DFT results

monoclinic Fe4Pd3Ni (space group C2/m); r2SCAN; total magnetic moment per atom 1.73 μB per atom
monoclinic In2Ti2O7 (space group C2/m), sulfur dopant on an oxygen site (2-fold site), 1 out of 21; DSH; computed largest gap near EF 4.496 eV; computed HOMO-LUMO energy gap ΔEHL 4.496 eV
tetragonal HfTiSi(100) (space group P4/nmm), thickness t = 11.2 Å; HSEsol+SOC; WF 4.01 eV
orthorhombic Hf5Ga(010) (space group Cmmm), thickness t = 6.5 Å; HSE06 (remark: doubtful: it includes the strain energy of another functional's geometry); surface energy γ 2.09 J/m^2
rhombohedral Al6BAs7 (space group R3m), lead dopant on an aluminum site (site 2 of 6), 1 out of 24; PBEsol (remark: doubtful: the moment doesn't fit the electron count, so bands are partly filled on this k-mesh); total spin moment per cell 0.556 Bohr magnetons; largest local magnetic moment (spin contribution) 0.059 Bohr magnetons
spinel magnesium orthogermanate, beryllium dopant on a magnesium site, 1 out of 8; PBE0; computed largest gap near EF 5.529 eV; computed HOMO-LUMO energy gap ΔEHL 5.529 eV [measured: Mg2GeO4 (spinel, Fd-3m): optical gap = 5.1 eV (film, spectroscopic ellipsometry)]
tetragonal K5CoSeO2 (space group P4/mmm), antimony dopant on a selenium site, 1 out of 4; r2SCAN+rVV10 (remark: doubtful: it includes the strain energy of another functional's geometry); substitutional energy 2.32 eV
cubic TiCr2 (space group Fd-3m), indium dopant on a titanium site, 1 out of 8; MACE-MPA-0 (machine-learned potential); substitutional energy 0.67 eV
BaCa2Mg2Sn2 (space group R-3m); MACE-MPA-0 (machine-learned potential); stiffness matrix element C44 17.37 GPa; ν (Hill average) 0.234; polycrystalline longitudinal sound velocity 3.597 km/s; shear sound speed (polycrystalline) 2.119 km/s; elastic Debye temperature θD 221.3 K
hexagonal Au2Cu3In(10-10) (space group P-62m), thickness t = 17.0 Å; HSE03 (remark: doubtful: the cells may differ in a second way, such as a distortion that only some of them made, so their differences needn't come from the stated change); near-Fermi-level density of states (DOS, window half-width ≈ 0.2 eV) 0.249 states/eV per atom
24R-silicon carbide, fluorine dopant on a carbon site (site 1 of 8), 4.17% F doping; r2SCAN (remark: doubtful); total spin moment per cell 0.141 Bohr magnetons; largest local magnetic moment (spin contribution) 0.012 Bohr magnetons
hexagonal Ti2Ta(10-11) (space group P6/mmm), thickness t = 6.8 Å; r2SCAN (remark: doubtful: the cells may differ in a second way, such as a distortion that only some of them made, so their differences needn't come from the stated change); surface energy γ 2.26 J/m^2
monoclinic Fr2AlSb2 (space group C2/c), lead dopant on an aluminum site, 1 out of 6; mBEEF (remark: doubtful: the average over energy may be far from the value at the Fermi level itself, and can even change the other way); near-Fermi-level density of states (DOS, window half-width ≈ 0.4 eV) 0.753 states/eV per atom
tetragonal dicobalt boride (space group I4/mcm), vanadium dopant on a cobalt site, 25% V doping; r2SCAN; near-Fermi-level density of states (DOS, window half-width ≈ 0.4 eV) 0.540 states/eV per atom; degree of spin polarisation around EF 19.57 %; total spin moment per cell 3.872 Bohr magnetons; largest local magnetic moment (spin contribution) 1.425 Bohr magnetons
1T-titanium diselenide, carbon dopant on a selenium site, 1 out of 18; vdW-DF3-opt1; near-Fermi-level density of states (DOS, window half-width ≈ 0.4 eV) 0.280 states/eV per atom
monoclinic BaIn4Sb2 (space group C2/m), neutral antimony self-interstitial, 28-atom host supercell, chemical potentials taken from the elemental phases; LDA (remark: doubtful: it includes the strain energy of another functional's geometry); formation enthalpy 0.53 eV
monoclinic ordered Ta0.25Nb0.75CoP (space group Pm); r2SCAN; average distance between Ta and its 13 nearest neighbours 2.736 Å; average distance between Nb and its 13 nearest neighbours 2.742 Å
rhombohedral NiRhF6(10-10) (space group R-3), thickness t = 5.7 Å; HSE12s (remark: doubtful: this k-mesh is coarse for a metal); electron affinity (EA) 7.56 eV
orthorhombic CrRh5(010) (space group Cmmm), thickness t = 5.6 Å; r2SCAN; near-Fermi-level density of states (DOS, window half-width ≈ 0.2 eV) 1.232 states/eV per atom; degree of spin polarisation around EF 24.62 %; largest local magnetic moment (spin contribution) 2.437 Bohr magnetons
orthorhombic MgZn2CrN4 (space group Pmn2_1), gallium dopant on a zinc site, 1 out of 8; HSE06 (remark: doubtful); computed largest gap near EF 1.270 eV
MoIr8, (100) film, parent-cubic {110} orientation, thickness of about 8 Å, with replacement of the outermost iridium by platinum; r2SCAN; WF 5.22 eV
ScNbCo2Sb2 (space group Pmn21), (100) surface, 10.5 Å film; SOGGA; electron affinity (EA) 4.04 eV
orthorhombic ScGa2N3 (space group Cmc2_1), mercury dopant on a gallium site (site 2 of 2), 1 out of 8; r2SCAN; a-axis length 3.317 Å; lattice constant b 17.45 Å; cell parameter along the c axis 5.275 Å; average distance from the impurity site to the 4 nearest atoms 2.216 Å; relative variation of the volume per atom 3.651 %
trigonal Sc2Zr3N4 (space group P-3m1); PBEsol; near-Fermi-level density of states (DOS, window half-width ≈ 0.4 eV) 0.386 states/eV per atom
trigonal Rb2LiTiCl6 (space group P-3m1), neutral rubidium self-interstitial, simulation box of 30 atoms; LDA; total spin moment per cell 4 Bohr magnetons; largest local magnetic moment (spin contribution) 1.148 Bohr magnetons
monoclinic Sc3SiSe(001) (space group P2_1/m), thickness t = 15.1 Å; HSE12; near-Fermi-level density of states (DOS, window half-width ≈ 0.2 eV) 0.262 states/eV per atom
monoclinic ordered Mg0.5Cd0.5Se0.5Te0.5(010) (space group Cc), thickness t = 17.6 Å; r2SCAN; surface energy γ 0.36 J/m^2
Cs2S (space group Pnma), (110) surface, 13.5 Å film; HSE03; computed E_gap 2.06 eV
2H-tantalum diselenide, gallium dopant on a tantalum site, 1 out of 8; vdW-DF (remark: doubtful: the cells may differ in a second way, such as a distortion that only some of them made, so their differences needn't come from the stated change); near-Fermi-level density of states (DOS, window half-width ≈ 0.4 eV) 0.597 states/eV per atom
rhombohedral Sr2TlSbO6 (space group R-3), germanium dopant on a thallium site, 1 out of 4; PBEsol; computed largest gap near EF 1.139 eV; computed HOMO-LUMO energy gap ΔEHL 0.000 eV
rhombohedral LiFeHf2O6 (space group R3); HSE06; cell volume per atom 11.4 A^3/atom
hexagonal zinc sulfide, titanium dopant on a zinc site, 1 out of 18; r2SCAN; total spin moment per cell 2 Bohr magnetons; largest local magnetic moment (spin contribution) 1.492 Bohr magnetons